Calculated properties

Task: estimate the DLPNO-CCSD(T)/CBS//B3LYP-D4 plus ωB97M-V/SMD solvation result for neutral aqueous hydrolysis of Si(OH)F2–OSiH3 (a cluster mimicking SiO2) at the Si–O bond (2 additional explicit water molecules, pure water, associative mechanism) (remark: this method missed its lab check).
Answer: Gibbs energy barrier at 25 °C (largest rise from the reactants or any minimum reached first) 61.4 kJ/mol and log10 of the Eyring rate per bond in s⁻¹ (25 °C, in pure water) 2.0

Q: What does transition-state theory on RPBE with PBEsol's prefactor give for an individual Fe adatom at the Ti(0001) B-step with triangular microfacets (remark: the same calculation in r2SCAN+rVV10 missed its lab check on barriers; the adatom is metastable, as it's lower once it enters or rearranges the surface; functionals disagree on its spin)?
A: The rate per path of hopping on the terrace (25 °C) is 1.1e+10 s⁻¹, the rate per path of hopping on the terrace (100 °C) is 3.2e+10 s⁻¹ and the rate per path of hopping on the terrace (250 °C) is 1.2e+11 s⁻¹.

Q: What does DFT-r2SCAN give for the complex formed by substitutional N on the O site and substitutional Hf on the Al site in rhombohedral LaAlO3 in R-3c, No. 167 (charge 0, atom: O with 1 Al at 1.84 Å, 1 Hf at 2.04 Å and 4 La at 2.47 to 3.05 Å, 2.0 Å from the defect)?
A: The Bader charge of O (ground state) is -1.46 e and the change in the Bader charge of O (from the perfect crystal) is 0.09 e.

Q: What does RPBE ΔSCF on r2SCAN+rVV10 geometries give for a C atom (bonded to H and 2 C, and to Co of the surface) of intact adsorbed MgCp2 on bare (0001)-oriented cobalt surface (at a coverage of 1.19/nm²) (remark: not checked against measurements; partly dissociated, with a bond stretched by over 18%; at best metastable, as a reacted form is lower)?
A: The core-level C 1s binding-energy shift (relative to C bonded to H, 2 C and Mg in gaseous MgCp2, after adding the adsorbate-free surface's work function) is -0.66 eV.

Q: What does HSE06 on r2SCAN geometries give for an In atom (bonded to 5 O; 2.57 Å from the defect) at an O vacancy (charge +2; the missing O was bonded to 3 In; nearest metals In at 2.5 Å, In at 2.6 Å, In at 2.9 Å, Ga at 3.1 Å and In at 3.2 Å) in amorphous In-Ga oxide (In:Ga = 3:1) (remark: such values missed their lab check, which had only other elements; a learned potential made the glass; includes a lasting rearrangement of the glass)?
A: The quadrupole coupling C_Q of ¹¹⁵In is 124 MHz.

Q: What does detailed balance with unit sticking on optB88-vdW//rev-vdW-DF2 give for CH3CHNCH3 surface species on a Ni2Al3(10-11) slab with aluminum termination (remark: the same calculation in rev-vdW-DF2 missed its lab check on binding energies)?
A: The log10 of the desorption rate constant in s⁻¹ (200 °C) is -6.5, the log10 of the desorption rate constant in s⁻¹ (300 °C) is -2.2 and the log10 of the desorption rate constant in s⁻¹ (400 °C) is 0.8.

Q: What does DFT-PBEsol give for the band of the bend of NH bonded to Hf and Si (one mode per cell) at the reacting site after the step N-H* + Hf(NMe2)4 → N-Hf(NMe2)3* + HNMe2 on amorphous Si3N4 surface terminated with 4.3 NH2 and 4.3 NH groups per nm² (1.2 nm² per periodic cell) (remark: not checked against measurements; one small patch, and a learned potential made the glass; the product may have lower forms)?
A: The infrared intensity (per cell, field normal to the surface) is 25 km/mol.

Q: What does rev-vdW-DF2 give for an ordered monolayer of the thiol C18H38S (R-SH → RS* + ½ H2, R = octadecyl) on bare WC(0001), ending in W (remark: this kind of calculation missed its lab check)?
A: The packing density with the lowest energy per molecule (out of 3.9, 4.55 and 5.47) is 3.90 molecules/nm².

Q: What does DFT-PBEsol give for Cl-for-Sc substitution at the Al3Sc(111)‖3C-SiC(111) (Si-terminated) coincidence interface (area per solute 1.16 nm², supercell with 4:13 surface cells, rotation angle 13.9°, in-plane strains in SiC of 4.1% and 4.1%) (remark: the same calculation in r2SCAN missed its lab check; an idealized interface, with no sites tried inside the SiC; the conductor would break within itself first; includes a transfer of charge that parted faces wouldn't have)?
A: The Rice-Wang change in the work of separation per solute atom (negative if embrittling) (solute on the SiC fracture surface) is -1.38 eV.

Q: What does DFT-r2SCAN give for substitutional Pd on the In site in bixbyite In2O3 (In site type: 6 × O at mean 2.18 Å, spin polarization 0 μB at q = +1 and 1 μB at q = 0) (remark: one charge would lose its carrier to a band)?
A: The mass-weighted displacement ΔQ between the charge states (+1/0) is 2.08 amu^½ Å and the largest displacement of an atom between the charge states (+1/0) is 0.24 Å.

Q: What does RPBE//rev-vdW-DF2 give for Rh(cod)Cp adsorbed on Rh(100) (cod: 1,5-cyclooctadiene) (remark: the same calculation in rev-vdW-DF2 missed its lab check)?
A: The formation energy (against Rh(cod)Cp(g)) is -0.28 eV and the formation energy (against Rh(s), CH4(g) and H2(g)) is 15.56 eV.

Q: What does PBEsol ΔSCF on r2SCAN+rVV10 geometries give for a C atom (in C3NiO3; bonded to O and Ni; one of 2 alike) of the adsorbed product of the step Ni(CO)4 → Ni(CO)3* + CO on OH-terminated m-HfO2(-111) (terminal OH: 2.3 nm⁻², bridging OH: 2.3 nm⁻²) (at a coverage of 0.76/nm²) (remark: not checked against measurements; the product may have lower forms; less sure, as electrons probably drifted into a level that the hole pulls down)?
A: The core-level C 1s binding-energy shift (relative to C bonded to O and Ni in gaseous Ni(CO)4) is -1.65 eV.

Q: What does DFT-r2SCAN give for an O atom (bonded to 2 In and 1 Ga; 3.83 Å from the defect) at interstitial H (charge -1; as a hydroxyl; nearest metals Ga at 2.3 Å, Ga at 2.3 Å, Zn at 2.8 Å, Zn at 3.0 Å and In at 3.0 Å) in amorphous In-Ga-Zn oxide (In:Ga:Zn = 1:2:1) (remark: such values missed their lab check; a learned potential made the glass; metals trap two of the electrons, and in HSE06 such forms are almost never as stable as charge +1; includes a lasting rearrangement of the glass)?
A: The quadrupole coupling C_Q of ¹⁷O is 3.77 MHz and the field-gradient asymmetry η is 0.39.

Q: What does optB88-vdW//rev-vdW-DF2 give for TiF4* → TiF3* + F* on Si/Ti-terminated Ti5Si3(0001) (remark: the same calculation in rev-vdW-DF2 missed its lab check; the program warned about an electronic state; the saddle has no imaginary mode on a rigid slab)?
A: The activation barrier from the adsorbed reactant is 0.01 eV.

Q: What does r2SCAN on r2SCAN+rVV10 geometries give for the reaction Si-O + HBr → Si-Br + H-O of one molecule with one Si-O bond in vitreous La2Si2O7 (at a typical Si–O–Si linkage of 118°, breaking bond 1.66 Å, target Si bonded to 4 O, leaving O to 2 Si) (remark: the same calculation in r2SCAN+rVV10 missed its lab check on reaction energies; a learned potential made the glass; other bonds change too; the search is unsure in glasses with a metal)?
A: The reaction energy (from the free gas and the empty glass, negative if favourable) is 1.38 eV.

Task: estimate the r2SCAN on HSE06 geometries result for Sc on Si's site next to Sc on Si's site in 4H-SiC in P63mc (4H polytype, charge -1, spin 1/2, on the quasi-cubic site of Si and the quasi-cubic site of Si, about C1 symmetry, nucleus: C with 4 Si at 1.87 to 1.90 Å, 2.92 Å from the atom with the most spin) (remark: in a test radical the isotropic part was over 25% off the all-electron value).
Answer: isotropic ¹³C hyperfine coupling a 11.6 MHz and axial ¹³C hyperfine coupling b (A∥ = a + 2b) 3.11 MHz

Task: estimate the HSE06 on r2SCAN geometries result for a Ga atom (bonded to 4 O; 3.70 Å from the defect) at interstitial H (charge +1; as a hydroxyl; nearest metals Zn at 2.6 Å, In at 2.7 Å, In at 3.0 Å, In at 3.0 Å and In at 3.0 Å) in amorphous In-Ga-Zn oxide (In:Ga:Zn = 2:1:1) (remark: such values missed their lab check; a learned potential made the glass; includes a lasting rearrangement of the glass; the sign means little, as η is near 1).
Answer: quadrupole coupling C_Q of ⁷¹Ga 12.2 MHz

Q: What does HSE06-D3(BJ)//r2SCAN+rVV10 give for the etch step ClF3(g) → ClF2 (on 3 La) + F (on 3 La), with the surface's La-O, La-O, La-O and O-O formed, and La-O parted (ClF3 breaking its Cl-F bond) on bare hex-La2O3(0001) (A_cell = 1.20 nm²) (remark: not checked against measurements; other bonds change too)?
A: The reaction energy (from the separated reactants to the product) is -4.55 eV.

Task: estimate the PBEsol on rescaled r2SCAN geometries result for B trapped at a vacancy of Mo in MoSi2 in I4/mmm (B next to 4 Si and 3 Mo, including the vacancy's formation, B taken from B2H6 with release of H2, removed Mo referred to the pure element) (remark: not checked against measurements; vacancy energies converge slowly with the cell's size in this crystal).
Answer: solution energy (without zero-point energy) 5.37 eV and solution energy (with zero-point energy from r2SCAN) 5.06 eV

Task: estimate the r2SCAN+rVV10 result for a wurtzite ZnO(0001) capacitor with short-circuited Ni(111) electrodes (ferroelectric: 8 cation layers, single domain, electrodes: FCC Ni strained to the ferroelectric, interfaces: abrupt) (remark: not checked against measurements; a band edge is near the Fermi level in r2SCAN+rVV10, so carriers may spill into the film).
Answer: out-of-plane electric field in the film (negative if it opposes the polarization) 4.6 MV/cm

Task: estimate the r2SCAN molecular dynamics result for the recoil ejection of CuCl from the surface of clean Cu(100) surface after addition of 7.9 Cl/nm² (6.533 eV outward recoil normal to the surface applied to all of CuCl including shared ligands, one trajectory, 8 Cu-Cu, 1 Cu-Cl, 3 Cl-Cu bonds to the surface, Cu 1.66 Å below the highest atom, A = 1.01 nm², T = 0 K).
Answer: greatest force pulling the CuCl back 2.44 eV/Å, rise of the CuCl at the greatest force 0.710 Å, angle of its flight from the normal (as the CuCl comes clear) 17 degrees, kinetic energy of its lateral motion (as the CuCl comes clear) 0.06 eV, kinetic energy of its rotation and vibration (as the CuCl comes clear) 0.14 eV and kinetic energy of the slab (as the CuCl comes clear) 0.98 eV

Task: estimate the HISS result for interstitial oxygen near the interface between amorphous HfO2 and the underlying amorphous In2O3 (0.3 Å deep in the a-HfO2 layer measured from interface 2, with bonds to 1 Hf and 2 O when charged +2, and to 3 Hf when charged -2) (remark: one site in one model; shallow levels aren't counted; includes a wider rearrangement of the stack; its depth differs with its charge).
Answer: stable charge with the Fermi level at the VBM of amorphous In2O3 2 e and stable charge with the Fermi level at the CBM of amorphous In2O3 -2 e

Q: What does HISS give for a B-on-N antisite in cubic BN (net magnetization 2 μB (q = 0), 1 μB (q = -1)) (remark: the spin is unsure; this method missed its lab check)?
A: The transition level above valence band (0/-1) is 2.96 eV and the transition level below conduction band (0/-1) is 3.69 eV.

Q: What does DFT-PBEsol give for an α-In2Se3-type single layer of AlGaSe2Te whose five atomic planes run Se, Al, Te, Ga, Se from the bottom up (the polar form is the one with its fourfold metal below, in a form with sixfold metals and the middle anion off-centre, on its own relaxed lattice) (remark: not checked against measurements; rough, as the gap is nearly or fully closed; the gap closes away from the polar form, so it's sensitive to the k-mesh; the polar form is unstable)?
A: The energy relative to the polar form is -261.84 meV per 5-atom cell.